Calculated properties

AM05+SOC gives Mo3 N4 Nb1 (P$\bar{3}$m1, No. 164) a calculated band gap of 0.0 eV.